Simulation summary

The (100) surface of HfNi2GaAs in I4mm (3.8 Å film) was studied in PBE, where its N(E) within ~0.2 eV of EF equals 0.581 states/eV per atom.